Simulation summary

Task: estimate the HSE06 result for Al₃As₃GaSb (space group Cm) ((100) in-plane biaxial strain of -1.5%, no out-of-plane cell relaxation).
Answer: calculated band gap 1.4 eV

Q: What does HISS+SOC give for AcLi₂NaP₂ (space group P3̄m1) ((0001) in-plane biaxial strain of -4.5%, no out-of-plane cell relaxation)?
A: The calculated band gap is 1.4 eV.